amorphous InGaZnO4 of low density (5.53 g/cm³), O atom (bonded to 1 Ga and 2 Zn; to 1 Ga and 3 Zn without the defect; 3.80 Å from the defect) at interstitial H (charge -1; as H on metal; nearest metals Zn at 1.8 Å, In at 1.9 Å, Zn at 2.5 Å, Ga at 2.8 Å and In at 3.1 Å) by LAK on r²SCAN geometries (remark: such values missed their lab check; a learned potential made the glass; usually not the lowest form at this charge) -> ¹⁷O quadrupole coupling constant (C_Q) 4.43 MHz